{"compound": "TiNi5", "system": "(010) film, about 10 Å thick, with Pd for the outermost Ni", "method": "DFT-PBEsol", "avg. NN distance r_NN [Å]": 2.478, "thickness between the outermost atoms [Å]": 9.176, "substituent–host NN distance in the slab [Å]": 2.608}
{"compound": "beta-BiFeO3", "space_group": "Pnma", "system": "(100) surface, 11.1 Å film", "method": "r²SCAN+rVV10", "remark": "not the ground state", "surface energy γ [J m⁻²]": 0.96}
{"compound": "Pd4Pt2CoAl2", "space_group": "Cm", "method": "EAM (force field)", "remark": "doubtful: it relaxed to a cell whose proportions differ from the given one's by over 8%", "Θ_D (elastic) [K]": 306.2}
{"compound": "In4Ga2P3Sb3", "space_group": "P1", "system": "Al substituting for In (site 2 of 2), 1 in 8", "method": "DFT-r2SCAN", "substitution energy [eV]": -0.27}
{"compound": "(112̄0)-oriented Zr₄SnPN₂ surface", "space_group": "#187", "system": "6.7 Å film", "method": "DFT-r2SCAN", "E_vac − E_F [eV]": 3.45}
{"compound": "Zn₂VO₄ (zinc vanadium oxide)", "space_group": "#227", "method": "MACE-MPA-0 (machine-learned potential)", "Poisson's ratio (Voigt–Reuss–Hill average)": 0.366, "longitudinal wave speed c_L in a polycrystal [km s⁻¹]": 6.376, "polycrystalline shear wave velocity [km s⁻¹]": 2.931, "Θ_D (elastic) [K]": 441.4}
{"compound": "Ti₂Sn₃Se₁₀ (titanium tin selenide)", "space_group": "#12", "system": "two-dimensional crystal, 2 layers", "method": "LDA (VWN)", "remark": "doubtful: the cells may differ in a second way, such as a distortion that only some of them made, so their differences needn't come from the stated change", "DOS within ~0.2 eV of E_F [states/eV per atom]": 0.267}
{"compound": "Rb₃AuSn₄ intermetallic", "space_group": "#59", "system": "(100) face, 14.1 Å film", "method": "DFT-r2SCAN", "surface energy γ [J m⁻²]": 0.26}